DFT results

HBr adsorbed on AlN(10-10), with one F on each top Al and one H on each top N, non-dissociative adsorption, θ = 1.08 nm⁻² | rev-vdW-DF2//r2SCAN+rVV10 (remark: not checked against measurements) | ΔE_ads (negative means binding) -0.36 eV
MoO₂Cl* on Mo₃Si(110) (Si-terminated) with 11.8 O per nm² pre-adsorbed, 1.35 nm² of surface per periodic cell | optB88-vdW//rev-vdW-DF2 (remark: the same calculation in rev-vdW-DF2 missed its lab check on clean surfaces; the surface itself rearranges; the layer rearranges into a higher form than its reference, and a lower one may exist; the layer has a lower arrangement that the search missed) | binding energy to the surface (negative if bound) -3.81 eV